Simulation summary

Crystal, Case, Method, Maximum bond angle θ(Cl-Ta-Cl) [degrees]
gaseous TaCl5(C2H4)⁻, "doublet, anion of: pentachloro(ethylene)tantalum", ωB97X-D3(BJ), 174